DFT results

According to r2SCAN meta-GGA, CsSc6Ir6Al2Te2 (space group P-4m2) has a surface energy of the lowest termination of the easiest face of 0.25 J/m² and a work function of the lowest termination of the easiest face of 1.22 eV.

At the r2SCAN meta-GGA level, BaZr4Ti22Tc24 (space group P4/mmm, no. 123) shows a surface energy of the lowest termination of the easiest face of 0.39 J/m² and a work function of the lowest termination of the easiest face of 2.49 eV.

According to r2SCAN meta-GGA, BaYGaTaN3 (space group P2_1/m, no. 11) has a surface energy of the lowest termination of the easiest face of 0.43 J/m² and a work function of the lowest termination of the easiest face of 0.86 eV.

According to r2SCAN meta-GGA, CuPS (space group Pnma) has a surface energy of the lowest termination of the easiest face of 0.47 J/m² and a work function of the lowest termination of the easiest face of 4.39 eV.